DFT results

1. YZrS2 [P63/mmc]: DFT-r2SCAN total magnetic moment per atom 0.00 μB/atom